Task: estimate the rev-vdW-DF2 result for the band of the O-H stretch of hydrogen-bonded OH bonded to Si (the lower in wavenumber of 2 such; one mode per cell) at the reacting site after the step O-H* + SiH3(NiPr2) → O-SiH3* + HNiPr2 on amorphous SiO<sub>2</sub> surface carrying 4.1 × 10¹⁴ OH/cm² (1.5 nm² cell) (remark: one small patch, and a learned potential made the glass; the product may have lower forms).
Answer: mean bond length ⟨r⟩ of the stretching bonds 0.992 angstrom

Task: estimate the GGA-PBEsol result for the band of the symmetric N-H stretch of weakly hydrogen-bonded NH2 bonded to Hf and Si (one mode per cell) at the reacting site before the step N-HfCl3* + NH3 → N-HfCl2(NH2)* + HCl (earlier: HfCl4 binds at N-H and loses Cl as HCl) on β-phase Si<sub>3</sub>N<sub>4</sub> (0001) surface with areal densities of 6.0 NH<sub>2</sub>/nm² and 6.0 NH/nm² (1.5 nm² cell).
Answer: mean bond length ⟨r⟩ of the stretching bonds 1.027 angstrom

Q: What does GGA-PBEsol give for the band of the C-C stretch of CH bonded to two C and Ru (the higher in wavenumber of 2 such; 2 modes per cell) at the reacting site after the step Si-H* + RuCp2 → Si-Ru(C5H5)* + CpH on H/Si(100)-(2×1) at 1 ML coverage (one H on each dimerized Si) (1.2 nm² cell) (remark: the product may have lower forms)?
A: The mean bond length ⟨r⟩ of the stretching bonds is 1.435 angstrom.

Q: What does r2SCAN+rVV10 give for the band of the symmetric Si-H stretch of SiH2 bonded to two Si (one mode per cell) at the reacting site after the step Si2H6(g) → Si2H5* + H* (at the two atoms of one dimer (bare Si and bare Si)) on clean Si0.25Ge0.75(001)-2×1 (2.5 nm² cell) (remark: the product may have lower forms)?
A: The mean bond length ⟨r⟩ of the stretching bonds is 1.489 angstrom and the Cartesian interatomic force constant along the bond is 16.3 eV/Å².

Q: What does rev-vdW-DF2 give for the band of the antisymmetric Hf-F stretch of F bonded to two Hf (mixed with the skeletal bend at Hf bonded to five F and O; one mode per cell) on amorphous HfO2 with 6.7 F per nm² (1.2 nm² cell) (remark: one small patch, and a learned potential made the glass)?
A: The mean bond length ⟨r⟩ of the stretching bonds is 2.126 angstrom.